Computed values

At the PBEsol on r2SCAN geometries level, Rh interstitial in a-Ta4N5 (geometry-optimized from the largest cavities, site average) (remark: not checked against measurements; a learned potential made the glass; the glass settled further at some sites) shows a dissolution energy relative to bulk Rh of 0.17 eV.
According to optB86b-vdW on r2SCAN geometries, the point defect Na_Hf in hafnium(III) nitride (HfN) (Fm-3m, no. 225) (chemical-potential range limited by precipitation of the pure elements or by vacancies forming spontaneously, without other compounds as competing phases) (remark: not checked against measurements) has a solution energy of Na under Hf-rich conditions, relative to bulk Na of 1.18 eV and a solution energy of Na under N-rich conditions, relative to bulk Na of -0.48 eV.
At the RPBE on rescaled r2SCAN geometries level, the point defect B_i in ruthenium monoaluminide (RuAl) (Pm-3m, no. 221) (most stable position, B coordination: 2 Al + 4 Ru, B precursor: B2H6, by-product: H2) (remark: not checked against measurements) shows an E_sol (no ZPE) of 0.97 eV and a solution energy E_sol with r²SCAN ZPE of 0.67 eV.
At the PBEsol on r2SCAN geometries level, the point defect Zn_Si in pentatitanium trisilicide (Ti5Si3) (P6_3/mcm, no. 193) (remark: not checked against measurements) shows a solution energy of Zn relative to bulk Zn and bulk Si of 1.98 eV.